DFT results

Ti-Ag compound Ti₂Ag₃ (P4/nmm, tetragonal), (110) facet, 9.4 Å thick by DFT-LDA => magnetic moment per atom 0.22 μB/atom
niobium vanadium telluride NbV₃Te₈ (R-3m, rhombohedral), two-dimensional structure, 2L by r2SCAN+D3(BJ) => magnetic moment per atom 0.39 μB/atom